Computed values

We ran HSE06 on tetragonal Zr₂FeIn (P4/mmm) and found that its calculated energy gap is 0.00 eV.

We ran HISS on N substituting for C (site 3 of 6) in Sn3Si5C6Ge2 (R3m) (5.56% N) (remark: doubtful: the cells may differ in a second way, such as a distortion that only some of them made, so their differences needn't come from the stated change) and found that its density of states N(E) averaged over approximately EF ± 0.4 eV is 0.114 states/eV per atom.

When the Si_Ge defect in cubic CaYAuGe (F4̄3m) (1/8 substitution) is calculated with optB88-vdW, the density of states N(E) averaged over approximately EF ± 0.4 eV is 0.351 states/eV per atom.

When a (110)-oriented tetragonal Mg₃Sc₄Al surface (P4/mmm) (slab thickness = 12.3 Å) is calculated with r2SCAN, the work function is 3.91 eV.